Simulation summary

crystal; space group; case; method; remark; result; experimental value
NbTiAl10; P312; -; PET-OMat-S (machine-learned potential); -; mean atomic volume 16.3 Å³/atom; -
ordered Mg0.75Zn0.25O; P4/mmm, No. 123; -; RPBE; -; calculated bandgap 2.54 eV; -
Co3 Nb2 Ru3; P-4m2, No. 115; -1% uniaxial strain parallel to [100]; DFT-PBEsol; -; "electronic DOS in a window of about ±0.2 eV centered on the Fermi energy 1.091 states/eV per atom; energy relative to the unstrained structure 0.871 meV per atom; σ_uniaxial (tensile > 0) -1.926 GPa"; -
iron monoselenide; -; ultrathin sheet; PW91+SOC; doubtful; E_vac − EF 4.43 eV; -
Cu2ZnSnSe4; I-42m; -; HSE03; -; calculated direct gap Eg,dir 0.433 eV; Cu2ZnSnSe4 (tetragonal, I-4): band gap 1.0 eV
PtNiGeSi; Pmn21; -; PET-OMat-S (machine-learned potential); -; "G_Hill 51.47 GPa; Young's modulus E in the Hill approximation 138.2 GPa"; -
O6 Sn2 Ti1 Zr1; P4mm, No. 99; -; DFT-PBE; -; hole effective mass (harmonic mean over directions) 0.540 mₑ; -
fluorite silicon(IV) oxide; -; -; GW (G0W0 from PBE); -; calculated bandgap 3.34 eV; SiO2 (amorphous, fused silica): band gap 9.0 eV (298 K)
Ge1 In3 Sb1 Se7; P3m1, No. 156; ε_biax = -1.5% in the (0001) plane; optB88-vdW; doubtful: the gap is so narrow that the bands may be crossed or inverted; calculated bandgap 0.08 eV; -
tantalum tetratelluride; P4/mcc, No. 124; -; WC; -; enthalpy of formation -0.27 eV per atom; -
Al2 Ga3 In1 N6; P3m1, No. 156; -; DFT-PBE; -; CBM effective mass 0.19 mₑ; -
indium(II) sulfide; -; ultrathin sheet, biaxially strained in plane by -0.5%; rSCAN; -; hole effective mass (harmonic mean over directions) 0.554 mₑ; -
grattarolaite (Fe3PO7); R3m, No. 160; -; LDA+U; not the ground state; net magnetization 1.36 μB per atom; -
MnFeNi2; I-4m2; -; PET-OMat-S (machine-learned potential); -; "second-order elastic constant C44 134.6 GPa; νH -0.055; longitudinal sound velocity vl (polycrystalline) 4.529 km/s; polycrystalline transverse sound velocity 3.285 km/s; ΘD (elastic) 474.4 K"; -
InLuO3; R32; on the lattice of GaLuO3; DFT-PBE; -; minimum optical phonon frequency ω_min at the Γ point (imaginary modes negative) 125.6 cm⁻¹; -
Nb1 Ni1 Ru1 Si2; I-4m2, No. 119; -; DFT-PBE; -; enthalpy of formation -0.50 eV per atom; -
C1 La1 N1; C2/m, No. 12; -; DFT-PBEsol; doubtful: the cell isn't fully relaxed; electronic DOS in a window of about ±0.2 eV centered on the Fermi energy 0.450 states/eV per atom; -
C5 Hf2 Nb1 Ta2; R-3m, No. 166; ε_biax = -2% in the (0001) plane; optB88-vdW; -; electronic DOS in a window of about ±0.2 eV centered on the Fermi energy 0.268 states/eV per atom; -
Cd1 In1 Li2; Fm-3m, No. 225; -; DFT-PBEsol; -; minimum optical phonon frequency ω_min at the Γ point (imaginary modes negative) 88.06 cm⁻¹; -
hafnium(IV) oxide; C2/m, No. 12; -; SevenNet-0+D3(BJ) (machine-learned potential); -; energy difference ΔE relative to the anatase polymorph 39.57 meV per atom; -
B2 In4 P3 Sb3; P3m1, No. 156; -; PET-OMAD-S (machine-learned potential); -; enthalpy of formation 0.12 eV per atom; -
Hf1 O6 Sn2 Zr1; P4/mmm, No. 123; -; HSEsol; -; calculated bandgap 2.62 eV; -
MnP-type nickel monogermanide; -; at 6 GPa; DFT-PBE; -; electronic DOS in a window of about ±0.2 eV centered on the Fermi energy 0.273 states/eV per atom; -
W2TeO9; Cmmm; -; DFT-PBE; doubtful; CBM effective mass 0.26 mₑ; -